First-principles data

YAl2 [Fd-3m]; PET-OMAD-S (machine-learned potential); longitudinal sound velocity vl (polycrystalline) 6.101 km/s; shear sound speed (polycrystalline) 3.737 km/s; elastic Debye temperature θD 454.2 K [experiment: Debye temperature = 289 K (MgCu2 type, from Bloch-Grüneisen fit to resistivity, Bloch-Grüneisen resistivity fit)]
intermetallic VZn3 [Pm-3m, no. 221]; PET-OMAD-S (machine-learned potential); longitudinal sound velocity vl (polycrystalline) 5.379 km/s; shear sound speed (polycrystalline) 2.978 km/s; elastic Debye temperature θD 417.1 K